{"compound": "ordered LiLuPdSi0.5Ge0.5", "space_group": "R3m", "method": "DFT-PBEsol", "electron effective mass [m_e]": 0.38}